DFT results

## model SiOCH: methylated a-SiO₂, 2.8 Si-CH₃ nm⁻², 1.4 OH nm⁻², bis(cyclopentadienyl)ruthenium adsorbed on a full inhibitor layer of butylphosphonic acid (bound by BuPO3H2 + OH* → PC4H10O3* + H2O; 0.7 per nm²), in-plane cell area 1.45 nm²
transition-state theory on r2SCAN+rVV10 results
remark: not checked against measurements; one patch of a glass that a learned potential made; the slab may have a lower form; with estimated vibrations
Arrhenius desorption activation energy of the intact molecule at 250 °C: 0.65 eV
log₁₀ of the Arrhenius prefactor for desorption of the intact molecule, in s⁻¹, at 250 °C: 16.3
log10[k_des,mol (s⁻¹)] at 150 °C: 8.5
log10[k_des,mol (s⁻¹)] at 250 °C: 10.0
log10[k_des,mol (s⁻¹)] at 350 °C: 11.0